Simulation summary

compound; system; functional; remark; result
amorphous InGaZnO4 of low density (5.53 g/cm³); "O atom (bonded to 1 In, 1 Ga and 2 Zn; 2.47 Å from the defect) at an O vacancy with one H 2.2 Å away (charge -1; as H on metal; the missing O was bonded to 2 In and 1 Ga; the metals nearest to the vacant site are In at 1.4 Å, In at 1.9 Å, Ga at 2.9 Å, Zn at 3.0 Å and Ga at 3.1 Å)"; LAK on r2SCAN geometries; "such values missed their lab check; a learned potential made the glass; it may ionize in a larger cell; metals trap two of the electrons, and in HSE06 such forms are almost never as stable as charge +1; the sign means little, as η is near 1"; electric quadrupole coupling constant C_Q of the O-17 nucleus 4.21 MHz
Ga-Zn-O in the amorphous phase (Ga:Zn at. ratio 1:2); O atom (bonded to 1 Ga and 3 Zn at 1.90 to 2.12 Å), melt-quench model no. 5, without defects; LAK on r2SCAN geometries; "such values missed their lab check; a learned potential made the glass; the sign means little, as η is near 1"; electric quadrupole coupling constant C_Q of the O-17 nucleus -3.11 MHz
In-Zn-O in the amorphous phase (In:Zn at. ratio 1:3); "O atom (bonded to 3 In and 1 Zn; 3.82 Å from the defect) at an O vacancy holding one H (charge -1; as H on metal; the missing O was bonded to 1 In and 3 Zn; nearest metals Zn at 1.9 Å, Zn at 2.0 Å, Zn at 2.1 Å, In at 2.2 Å and Zn at 3.1 Å)"; LAK on r2SCAN geometries; "such values missed their lab check; a learned potential made the glass; it may ionize in a larger cell; metals trap two of the electrons, and in HSE06 such forms are almost never as stable as charge +1"; electric quadrupole coupling constant C_Q of the O-17 nucleus 2.31 MHz
In-Zn-O in the amorphous phase (In:Zn at. ratio 1:2); "O atom (bonded to 2 In and 2 Zn; 3.01 Å from the defect) at an O vacancy holding two H (charge 0; as two H on metals; the missing O was bonded to 2 In and 2 Zn; nearest metals In at 2.1 Å, Zn at 2.2 Å, Zn at 2.4 Å, In at 2.8 Å and Zn at 3.0 Å)"; LAK on r2SCAN geometries; "such values missed their lab check; a learned potential made the glass; includes a lasting rearrangement of the glass"; electric quadrupole coupling constant C_Q of the O-17 nucleus 1.15 MHz
amorphous multicomponent oxide with In, Ga and Zn cations in a mole ratio of 2:3:1; "O atom (bonded to 1 In and 2 Ga; 2.52 Å from the defect) at interstitial H (charge +1; as a hydroxyl; nearest metals Ga at 2.6 Å, Ga at 2.6 Å, In at 2.7 Å, Zn at 2.8 Å and Ga at 2.8 Å)"; DFT (r2SCAN); "such values missed their lab check; a learned potential made the glass; includes a lasting rearrangement of the glass"; "electric quadrupole coupling constant C_Q of the O-17 nucleus 3.64 MHz; asymmetry parameter of the nuclear quadrupole interaction 0.70"
amorphous multicomponent oxide with In, Ga and Zn cations in a mole ratio of 3:2:1; "O atom (bonded to 2 In and 2 Ga; 3.64 Å from the defect) at interstitial H (charge -1; as a hydroxyl; nearest metals Ga at 2.4 Å, In at 2.8 Å, Zn at 2.9 Å, Zn at 3.0 Å and Ga at 3.6 Å)"; LAK on r2SCAN geometries; "such values missed their lab check; a learned potential made the glass; it may ionize in a larger cell; metals trap two of the electrons, and in HSE06 such forms are almost never as stable as charge +1; includes a lasting rearrangement of the glass"; electric quadrupole coupling constant C_Q of the O-17 nucleus 2.13 MHz
amorphous Ga-Zn oxide (Ga:Zn = 1:5); "O atom (bonded to 2 Ga and 1 Zn; 3.28 Å from the defect) at an O vacancy holding one H (charge +1; as H on metal; the missing O was bonded to 1 Ga and 3 Zn; nearest metals Ga at 1.8 Å, Zn at 2.1 Å, Zn at 2.6 Å, Zn at 2.8 Å and Ga at 3.2 Å)"; HSE06 on r2SCAN geometries; "such values missed their lab check; a learned potential made the glass; the sign means little, as η is near 1"; electric quadrupole coupling constant C_Q of the O-17 nucleus -5.03 MHz
In-Zn-O in the amorphous phase (In:Zn at. ratio 2:1); O atom (bonded to 2 In and 2 Zn at 2.00 to 2.19 Å), melt-quench model no. 5, without defects; LAK on r2SCAN geometries; "such values missed their lab check; a learned potential made the glass"; electric quadrupole coupling constant C_Q of the O-17 nucleus 2.44 MHz
amorphous multicomponent oxide with In, Ga and Zn cations in a mole ratio of 2:1:3; "O atom (bonded to 1 In and 3 Zn; 2.78 Å from the defect) at interstitial H (charge -1; as a hydroxyl; nearest metals Zn at 2.3 Å, Zn at 2.4 Å, Ga at 2.7 Å, Zn at 2.9 Å and Ga at 3.0 Å)"; HSE06 on r2SCAN geometries; "such values missed their lab check; a learned potential made the glass; it may ionize in a larger cell; metals trap two of the electrons, and in HSE06 such forms are almost never as stable as charge +1"; electric quadrupole coupling constant C_Q of the O-17 nucleus 2.64 MHz
Ga-Zn-O in the amorphous phase (Ga:Zn at. ratio 1:1); O atom (bonded to 1 Ga and 3 Zn at 1.85 to 2.29 Å), melt-quench model no. 5, without defects; r2SCAN with semicore states; "such values missed their lab check; a learned potential made the glass"; electric quadrupole coupling constant C_Q of the O-17 nucleus -3.37 MHz
In-Zn-O in the amorphous phase (In:Zn at. ratio 5:1); O atom (bonded to 4 In at 2.12 to 2.62 Å), melt-quench model no. 3, without defects; r2SCAN with semicore states; "such values missed their lab check; a learned potential made the glass"; electric quadrupole coupling constant C_Q of the O-17 nucleus 3.72 MHz
amorphous Ga2O3; "O atom (bonded to 3 Ga; 3.81 Å from the defect) at an O vacancy (charge +2; the missing O was bonded to 3 Ga; nearest metals Ga at 1.6 Å, Ga at 2.0 Å, Ga at 2.1 Å, Ga at 3.6 Å and Ga at 3.6 Å)"; LAK on r2SCAN geometries; "such values missed their lab check; a learned potential made the glass; includes a lasting rearrangement of the glass"; electric quadrupole coupling constant C_Q of the O-17 nucleus 6.34 MHz
amorphous In-Ga-Zn oxide (In:Ga:Zn = 1:2:1); "O atom (bonded to 3 Ga; 3.50 Å from the defect) at interstitial H (charge +1; as a hydroxyl; nearest metals Ga at 2.4 Å, Ga at 2.8 Å, Ga at 2.8 Å, Zn at 2.8 Å and Ga at 2.9 Å)"; LAK on r2SCAN geometries; "such values missed their lab check; a learned potential made the glass; includes a lasting rearrangement of the glass"; electric quadrupole coupling constant C_Q of the O-17 nucleus 4.25 MHz
In-Ga-O in the amorphous phase (In:Ga at. ratio 2:1); "O atom (bonded to 2 In and 1 Ga; 3.69 Å from the defect) at interstitial H (charge +1; as a hydroxyl; nearest metals In at 2.4 Å, In at 2.4 Å, In at 3.0 Å, Ga at 3.1 Å and Ga at 3.1 Å)"; HSE06 on r2SCAN geometries; "such values missed their lab check; a learned potential made the glass; the sign means little, as η is near 1"; electric quadrupole coupling constant C_Q of the O-17 nucleus 4.98 MHz
Ga-Zn-O in the amorphous phase (Ga:Zn at. ratio 2:1); "O atom (bonded to 2 Ga and 1 Zn; to 2 Ga without the defect; 3.61 Å from the defect) at an O vacancy holding two H (charge +2; as one H on metal and a hydroxyl; the missing O was bonded to 2 Ga and 1 Zn; nearest metals Ga at 1.8 Å, Ga at 1.9 Å, Zn at 3.2 Å, Ga at 3.4 Å and Ga at 3.5 Å)"; DFT (r2SCAN); "such values missed their lab check; a learned potential made the glass"; "electric quadrupole coupling constant C_Q of the O-17 nucleus 6.31 MHz; asymmetry parameter of the nuclear quadrupole interaction 0.35"
amorphous In-Ga-Zn oxide (In:Ga:Zn = 1:4:1); "O atom (bonded to 1 In and 2 Ga; 3.05 Å from the defect) at an O vacancy (charge +2; the missing O was bonded to 1 In, 1 Ga and 1 Zn; nearest metals Zn at 2.2 Å, In at 2.4 Å, Ga at 2.7 Å, Ga at 3.2 Å and Ga at 3.8 Å)"; DFT (r2SCAN); "such values missed their lab check; a learned potential made the glass"; "electric quadrupole coupling constant C_Q of the O-17 nucleus 4.97 MHz; asymmetry parameter of the nuclear quadrupole interaction 0.42"
amorphous In2O3 (a-In2O3); "O atom (bonded to 3 In; to 4 In without the defect; 3.11 Å from the defect) at interstitial H (charge -1; as a hydroxyl; nearest metals In at 2.5 Å, In at 2.6 Å, In at 2.8 Å, In at 2.9 Å and In at 3.3 Å)"; DFT (r2SCAN); "such values missed their lab check; a learned potential made the glass; it may ionize in a larger cell; metals trap two of the electrons, and in HSE06 such forms are almost never as stable as charge +1"; "electric quadrupole coupling constant C_Q of the O-17 nucleus 3.25 MHz; asymmetry parameter of the nuclear quadrupole interaction 0.77"
amorphous multicomponent oxide with In, Ga and Zn cations in a mole ratio of 1:1:4; "O atom (bonded to 1 Ga and 3 Zn; 2.45 Å from the defect) at an O vacancy holding two H (charge 0; as two H on metals; the missing O was bonded to 2 In and 2 Zn; nearest metals In at 2.0 Å, Zn at 2.1 Å, Zn at 2.2 Å, In at 2.9 Å and Ga at 3.1 Å)"; DFT (r2SCAN); "such values missed their lab check; a learned potential made the glass; the sign means little, as η is near 1"; "electric quadrupole coupling constant C_Q of the O-17 nucleus 3.88 MHz; asymmetry parameter of the nuclear quadrupole interaction 0.95"
In-Zn-O in the amorphous phase (In:Zn at. ratio 1:5); O atom (bonded to 4 Zn at 1.92 to 2.17 Å), melt-quench model no. 4, without defects; LAK on r2SCAN geometries; "such values missed their lab check; a learned potential made the glass"; electric quadrupole coupling constant C_Q of the O-17 nucleus 0.95 MHz
In-Ga-O in the amorphous phase (In:Ga at. ratio 1:1); "O atom (of a hydroxyl; neighbours Ga at 1.98 Å (which has 5 O), In at 2.03 Å (4 O); H at 0.990 Å; 0.99 Å from the defect) at interstitial H (charge +1; as a hydroxyl; nearest metals In at 2.4 Å, Ga at 2.4 Å, Ga at 2.5 Å, In at 2.6 Å and In at 3.8 Å)"; LAK on r2SCAN geometries; "such values missed their lab check; a learned potential made the glass"; "electric quadrupole coupling constant C_Q of the O-17 nucleus 6.31 MHz; asymmetry parameter of the nuclear quadrupole interaction 0.42"
amorphous multicomponent oxide with In, Ga and Zn cations in a mole ratio of 4:1:1; "O atom (bonded to 1 In, 1 Ga and 1 Zn; to 1 In, 1 Ga and 2 Zn without the defect; 3.32 Å from the defect) at an O vacancy (charge +2; the missing O was bonded to 3 In; nearest metals In at 2.3 Å, In at 2.5 Å, In at 2.8 Å, In at 3.0 Å and In at 3.1 Å)"; DFT (r2SCAN); "such values missed their lab check; a learned potential made the glass"; "electric quadrupole coupling constant C_Q of the O-17 nucleus 3.40 MHz; asymmetry parameter of the nuclear quadrupole interaction 0.70"
amorphous multicomponent oxide with In, Ga and Zn cations in a mole ratio of 1:3:6; "O atom (bonded to 1 In, 2 Ga and 1 Zn; 3.85 Å from the defect) at interstitial H (charge -1; as a hydroxyl; nearest metals Zn at 2.4 Å, Ga at 2.4 Å, Ga at 2.6 Å, Ga at 2.8 Å and Zn at 3.1 Å)"; LAK on r2SCAN geometries; "such values missed their lab check; a learned potential made the glass; metals trap two of the electrons, and in HSE06 such forms are almost never as stable as charge +1"; electric quadrupole coupling constant C_Q of the O-17 nucleus -1.86 MHz
In-Ga-O in the amorphous phase (In:Ga at. ratio 1:2); "O atom (bonded to 1 In and 3 Ga; to 3 Ga without the defect; 3.50 Å from the defect) at an O vacancy (charge 0; the missing O was bonded to 2 In and 1 Ga; nearest metals Ga at 1.6 Å, In at 1.7 Å, In at 2.7 Å, In at 2.9 Å and Ga at 3.4 Å)"; HSE06 on r2SCAN geometries; "such values missed their lab check; a learned potential made the glass"; electric quadrupole coupling constant C_Q of the O-17 nucleus 3.24 MHz
In-Ga-O in the amorphous phase (In:Ga at. ratio 3:1); "O atom (bonded to 4 In; 3.64 Å from the defect) at an O vacancy holding one H (charge -1; as H on metal; the missing O was bonded to 3 In and 1 Ga; nearest metals In at 1.9 Å, In at 2.0 Å, Ga at 2.1 Å, In at 2.7 Å and Ga at 3.7 Å)"; DFT (r2SCAN); "such values missed their lab check; a learned potential made the glass; it may ionize in a larger cell; metals trap two of the electrons, and in HSE06 such forms are almost never as stable as charge +1"; "electric quadrupole coupling constant C_Q of the O-17 nucleus -2.44 MHz; asymmetry parameter of the nuclear quadrupole interaction 0.61"